Simulation summary

1. amorphous In-Ga-Zn oxide (In:Ga:Zn = 1:2:1), Zn atom (bonded to 3 O and 1 H; to 4 O without the defect; 1.69 Å from the defect) at an O vacancy holding two H (charge 0; as two H on metals; the missing O was bonded to 1 Ga and 3 Zn; nearest metals Zn at 1.7 Å, Zn at 1.9 Å, Zn at 1.9 Å, Ga at 2.4 Å and In at 3.5 Å): DFT (r2SCAN) (remark: not checked against measurements; a learned potential made the glass; includes a lasting rearrangement of the glass; with the core hole its sign may differ) initial-state Zn 1s binding-energy shift (relative to its element's mean in the defect-free film) 0.52 eV, initial-state Zn 1s binding-energy shift (relative to the same atom without the defect) 0.74 eV
2. amorphous In-Ga-Zn oxide (In:Ga:Zn = 1:1:2), Zn atom (bonded to 4 O at 1.94 to 2.02 Å), defect-free, quenched sample 3: LAK on r2SCAN geometries (remark: such values missed their lab check; a learned potential made the glass) quadrupole coupling C_Q of ⁶⁷Zn -5.7 MHz
3. reaction Si(CH3)3(N(C(CH3)(NCH3))(CH3))* → Si(CH3)2(N(C(CH3)(NCH3))(CH3))* + CH3* on Ru(0001): RPBE//rev-vdW-DF2 energy of the transition state relative to the gas-phase reactant 1.43 eV
4. surface reaction IrCl2(ads) + H(ads) → IrCl(ads) + HCl(ads) on Si-terminated IrSi(011) (lattice parameters b < a < c): optB88-vdW//rev-vdW-DF2 (remark: the same calculation in rev-vdW-DF2 missed its lab check) activation barrier from the separately adsorbed reactants 1.07 eV
5. first transition state in the aqueous oxidation of the Ge-Ge bond of GeHF2-GeH3 (a cluster model of germanium) by peracetic acid, 3 further explicit waters, etchant at 1 mol/L, multistep oxidation; at this point: Ge-O forms and H transfer: ωB97M-V/SMD//B3LYP-D4 Ge-Ge Wiberg bond order (bond to the leaving group) 0.93, intrinsic atomic orbital charge on the central Ge 1.11 e, intrinsic atomic orbital charge on the leaving Ge 0.28 e, Ge-O Wiberg bond order (forming bond) 0.28
6. gaseous ZnMe2, name: dimethylzinc: binary-encounter-Bethe (BEB) theory on Hartree-Fock orbitals with an ωB97M-V threshold (remark: not checked against measurements) peak total electron-impact ionization cross section 9.07 Å², electron energy at the peak of the ionization cross section 76 eV
7. two-atom system of uncharged Zn and Xe in free space, energies in the center-of-mass system, collision at zero impact parameter, lowest state found: scalar-relativistic LDA (remark: not checked against measurements) distance of closest approach (at 1000 eV) 0.647 Å, distance of closest approach (at 3000 eV) 0.4612 Å
8. amorphous Al3O3N, reaction Al-O + H2O → Al-OH + H-O of one molecule with one Al-O bond, at one 1.77 Å bond picked for a low product, with the attacked Al bonded to 3 O and 1 N, and the leaving O to 3 Al at angles of 92° and 134° to the bond: r2SCAN+rVV10 (remark: this method missed its lab check on reaction energies; a learned potential made the glass; other bonds change too; the search is unsure in glasses with a metal; the molecule splits at another bond first) free energy of reaction (each gas at 1 bar, 25 °C) -0.41 eV, free energy of reaction (each gas at 1 bar, 400 °C) 0.26 eV, free energy of reaction (each gas at 1 bar, 900 °C) 1.12 eV